Na$_{3}$Mn$_{2}$AsO$_{6}$ (space group C2/m) was studied in SevenNet-0 (machine-learned potential), where its volume equals 11.6 Å³ per atom. BaSiBr$_{6}$ (space group Fm$\bar{3}$m) was studied in PBEsol (remark: doubtful), where its mean electron mass equals 0.43 electron masses. Within rVV10, Mg$_{3}$Y$_{4}$Ag (space group P4/mmm) is found to have a density of states within about 0.2 eV of the Fermi level of 1.151 states/eV per atom. Within HSE06, MnFe$_{2}$Ni$_{2}$Ir$_{7}$ (space group Cmm2) (remark: doubtful) is found to have an energy of formation of -0.10 eV per atom. Sc2TiCu (space group P4/mmm) (-1.5% uniaxial strain along [001], other dimensions held) was studied in LDA, where its density of states within about 0.2 eV of the Fermi level equals 1.164 states/eV per atom and its mean Fermi velocity equals 2.427 10⁵ m/s. PuIn$_{3}$ (space group P4/mmm) ((001) biaxial strain, ε = +1.6%) was studied in PET-OMat-S (machine-learned potential) (remark: not the ground state), where its volume equals 25.8 Å³ per atom. Within r²SCAN, AgAlGeS$_{4}$ (space group P1) (remark: doubtful) is found to have a hole mass (harmonic mean over directions) of 1.254 m_e. HfVAg (space group P4/nmm) was studied in r²SCAN, where its density equals 10.80 g/cm³, its mean distance to the nearest neighbour equals 2.766 Å, its lattice constant a equals 3.266 Å and its mean distance from the V site to its 14 nearest neighbours equals 2.955 Å. Cs$_{3}$Tl$_{2}$GaO$_{6}$ (space group C2/m) ((010) biaxial strain, ε = +1.5%) was studied in HLE16 (remark: doubtful), where its hole mass (harmonic mean over directions) equals 2.838 m_e. Within B1WC, scheelite-type lutetium vanadate (space group I4$_{1}$/a) is found to have a computed band gap of 3.98 eV. Measurements on LuVO4 (I41/amd) find a band gap of 3.8 eV (single crystal). Within OFR2, orthorhombic tin(II) selenide (space group Pnma) ([010], [001] shear strain component = +3.38%) is found to have a computed band gap of 0.74 eV. In the lab, unstrained SnSe (Pnma) shows a band gap of 0.9 eV (approximate). Within HSE06, NaInPH (space group P6$_{3}$mc) is found to have a computed smallest direct gap of 2.354 eV.